Computed values

At the DFT (r2SCAN) level, Co₂Fe₃MgTi₄ (R3̄m, rhombohedral) (spin-restricted) shows a mean atomic volume of 12.7 A^3/atom.